monoclinic Al₃Cu₂Sr₂ in C2/m / r2SCAN meta-GGA / interband ε2 (0.5 eV) 49 / interband ε2 (0.75 eV) 32 / interband ε2 (1 eV) 26 / interband ε2 (1.25 eV) 23 / interband ε2 (1.5 eV) 20 / interband ε2 (2 eV) 16
monoclinic Bi₄Pd₄Zr₃ in Pm / r2SCAN meta-GGA / states at Fermi level with spin-orbit coupling 0.30 per eV per atom
triclinic C₁₁H₁₃N₂O₂PS in P1̄ / r2SCAN+rVV10 / hole mass (at 11° from [110]) 3.3 m_e / hole mass (at 26° from the normal to the bc plane) 5.6 m_e
Mg2RhGa3 in C2/c / r2SCAN meta-GGA / resistivity times mean free path along worst axis 26.8 ×10⁻¹⁶ Ω m²
monoclinic IrTaTi₄ in C2/m / r2SCAN meta-GGA / elastic constant (C11) 270 GPa / elastic constant (C12) 125 GPa / elastic constant (C13) 105 GPa / elastic constant (C22) 239 GPa / elastic constant (C23) 127 GPa / elastic constant (C33) 248 GPa
tetragonal Pd₃CrTi₄ in P4/mmm / r2SCAN meta-GGA / states at the Fermi level per eV per atom of its element (Ti 3d) 0.86 / states at the Fermi level per eV per atom of its element (Cr 3d) 0.33 / states at the Fermi level per eV per atom of its element (Pd 4d) 0.28
monoclinic TlK₃Br₆ in P2₁/c / r2SCAN+rVV10 / nearest neighbours (Tl–Br) 2.74 Å / nearest neighbours (K–Br) 3.17 Å
trigonal Ga₂Pt₂ScBa in P3̄m1 / r2SCAN meta-GGA / states at the Fermi level 0.52 per eV per atom